DFT results

According to DFT (LDA), Sn4GeC3 [Cm] (remark: doubtful: it includes the strain energy of another functional's geometry) has an excess enthalpy over a mechanical mixture of C2/m SnGe and C2/m SnC of 178.6 meV atom⁻¹.